Computed values

TaNbO$_{5}$ in Pmn2$_{1}$ was studied in DFT (LDA), where its electron effective mass equals 0.52 m_0. ordered Al$_{0.25}$Ga$_{0.75}$P in P$\bar{4}$3m was studied in DFT (PBEsol), where its electron effective mass equals 0.31 m_0. Li$_{4}$TeO$_{5}$ in P$\bar{1}$ ((010) in-plane biaxial strain of -4.5%) was studied in PW91, where its electron effective mass equals 0.72 m_0. Within DFT (PBE), α-trizinc diphosphide in P4$_{2}$/nmc ((001) in-plane biaxial strain of -1.6%) is found to have an electron effective mass of 0.16 m_0. NbS$_{2}$Cl$_{2}$ in C2/m (-2.4% strain applied along the [100] axis) was studied in DFT (LDA) (remark: doubtful), where its electron effective mass equals 0.68 m_0. rhombohedral cesium tribromogermanate (shear strain of +2.25% between the [0001] and [11$\bar{2}$0] directions) was studied in DFT (LDA) (remark: doubtful: the result may have an error that comes from the set-up or the analysis), where its electron effective mass equals 0.13 m_0. A freestanding sheet of ordered InSe$_{0.5}$S$_{0.5}$ was studied in DFT (r2SCAN), where its electron effective mass equals 0.23 m_0. Cd$_{3}$Zn$_{3}$STe$_{5}$ in Cm was studied in DFT (LDA), where its electron effective mass equals 0.08 m_0. Within DFT (PBEsol), ordered Sc$_{0.5}$In$_{0.5}$N in C2/m (remark: doubtful) is found to have an electron effective mass of 0.41 m_0. Within DFT (PBE), KNiO$_{2}$ in I$\bar{4}$2d (remark: doubtful) is found to have an electron effective mass of 2.16 m_0. Ga$_{2}$SiO$_{5}$ in Pnnm ((010) in-plane biaxial strain of +1%) was studied in DFT (PBE), where its electron effective mass equals 0.35 m_0. HfSi$_{3}$C$_{4}$ in P3m1 (under 15 GPa pressure) was studied in GFN1-xTB (tight binding), where its electron effective mass equals 3.26 m_0. Within RPBE, Ca3AsSb in Pmm2 (+1% biaxial strain in the (001) plane) (remark: doubtful) is found to have an electron effective mass of 0.78 m_0. zinc silicon nitride (ZnSiN$_{2}$) in P2$_{1}$/c ((001) in-plane biaxial strain of -0.5%) was studied in PBE+U, where its electron effective mass equals 0.32 m_0. ordered LiTa$_{0.5}$Nb$_{0.5}$O$_{3}$ in R3 was studied in DFT (PBEsol) (remark: doubtful), where its electron effective mass equals 1.36 m_0. MgInAlO$_{4}$ in R3m was studied in DFT (PBEsol), where its electron effective mass equals 0.30 m_0.